First-principles data

| Compound | Case | Functional | Remark | Result |
|---|---|---|---|---|
| Si-O bond breaking by F⁻(aq) in SiO2 modeled as a Si(OH)3-OSi(OH)F2 cluster | 1 M etchant, 3 more waters treated explicitly, associative channel | PBE0-D3(BJ)/SMD//B3LYP-D4 | this method missed its lab check | Gibbs free energy of association of the separated reactants into the reactant complex at 25 °C -14.9 kJ/mol; free energy of the Si–F bond-forming transition state TS1 relative to the isolated reactants at 25 °C 29.9 kJ/mol; ΔGIM relative to the sum of the isolated reactants (adduct intermediate, T = 25 °C) 0.5 kJ/mol; ΔG‡(TS2) with respect to the separated reactants for Si–O bond scission at 25 °C 29.7 kJ/mol; Gibbs energy ΔG of the post-reactive complex relative to the reactants at infinite separation (25 °C) -5.5 kJ/mol |
| bare β-phase Si3N4 (0001) surface | reaction AlMe2(OiPr) → AlMe(OiPr)* + Me* (dissociative adsorption), 1.50 nm² supercell | RPBE//r2SCAN+rVV10 | not checked against measurements | adsorption energy before reaction (negative if bound) -3.27 eV; energy of the product relative to the separated reactants -4.36 eV; E(product, best site found) − E(separated reactants) -4.53 eV |
| bare Mo(110) | full inhibitor layer of thiophene (bound by thiophene → C4H4S*), 1.54 nm² cell, 2.6 molecules per nm² | optB88-vdW//r2SCAN+rVV10 | r2SCAN+rVV10 missed its lab check on layers' densities and losses; a denser layer of further products may form | mean reaction energy, ΔE_rxn, per molecule -3.90 eV; reaction energy for reinstating the most weakly bound molecule in the layer -3.90 eV |
| sulfur at the coincidence-lattice interface between Mo(110) and the Si-terminated (111) face of cubic 3C-SiC | solute replacing the most open Mo atom, one per 0.84 nm², 6:5 surface-cell coincidence, 19.5° rotation, strain on SiC 2.3% and 0.2% | r²SCAN | not checked against measurements; an idealized interface, with no sites tried inside the SiC | E_seg relative to a substitutional site in bulk Mo (negative if bound) -1.50 eV |
| the gas-phase dissociative ionization e⁻ + ZnEtBr → ZnEt⁺ + Br + 2 e⁻ | - | B2GP-PLYP-D3(BJ)//ωB97X-D3(BJ) | not checked against measurements | 0 K thermochemical limit for the reaction 10.97 eV |
| aqueous conversion of [GeCl(OH)3] (tetrahedral, singlet) to [GeCl(OH)3(H2O)] (trigonal bipyramidal, singlet) | liquid water as the balancing species | ωB97M-V/SMD//B3LYP-D4 with 12 explicit outer waters and a learned potential's vibrations | not checked against measurements; unsure by about 10 kJ/mol | standard-state Gibbs free energy change (25 °C) 13.0 kJ/mol |
| amorphous Ga2O3 | O atom (bonded to 3 Ga; 2.72 Å from the defect) at an O vacancy (charge 0; the missing O was bonded to 3 Ga; nearest metals Ga at 1.1 Å, Ga at 1.7 Å, Ga at 2.6 Å, Ga at 3.1 Å and Ga at 3.5 Å) | r²SCAN | such values missed their lab check; a learned potential made the glass | nuclear quadrupole coupling constant C_Q of ¹⁷O 6.62 MHz; asymmetry ηQ of the quadrupole coupling tensor 0.29 |
| Li-P co-doped wurtzite AlN with 16.7% Li and 16.7% P on the cation sites | fully relaxed, single Al32Li8P8N48 SQS | r²SCAN | the same calculation in r2SCAN+rVV10 missed its lab check | square of the thickness-mode electromechanical coupling factor kt 8.0 % |